Simulation summary

| Formula | System | Theory | Remark | Result |
|---|---|---|---|---|
| clean Ge(001)-2x1 | reaction PH2C(CH3)3(g) → PH2* + C(CH3)3* (dissociative adsorption; the two halves go to the two atoms of one dimer) at whichever two nearby dimer atoms give the lowest path (bare Ge and bare Ge), 2.56 nm² surface cell | r²SCAN+rVV10 | - | ZPE contribution to the adsorption energy of the precursor state before reaction 0.03 eV; zero-point energy correction to the reaction energy from the separated reactants to the product -0.02 eV |
| anatase TiO2(001) surface hydroxylated with 4.7 singly coordinated (terminal) OH per nm² | reaction O-H* + ZrCp(NMe2)3 → O-Zr(C5H5)(NMe2)2* + HNMe2 (first ligand exchange), 1.28 nm² surface cell | r²SCAN+rVV10 | a more strongly bound state lies off this path; an electron probably moves on adsorption; charge probably enters the slab's conduction band, so it's sensitive to the k-mesh and method; the surface has already gained unpaired spins | ZPE contribution to the adsorption energy of the precursor state before reaction -0.01 eV |